LDA gives Cd₃HgO₄ [#47] (uniaxial strain ∥ [010]: +3%) an elastic strain energy of 3.611 meV atom⁻¹ and an applied uniaxial stress (σ > 0 for tension) of 3.123 GPa. MACE-MPA-0 (machine-learned potential) predicts that GaLaSe₂ [#6] has a lowest optical-branch frequency at the BZ center (negative for an imaginary mode) of 77.57 1/cm. HSE06 gives InB₂P₃ [#156] a lowest optical-branch frequency at the BZ center (negative for an imaginary mode) of 45.33 1/cm. HISS gives Ba2Ca2O2SeTe [P3m1] a theoretical smallest valence-to-conduction band gap at the same k-point of 3.269 eV.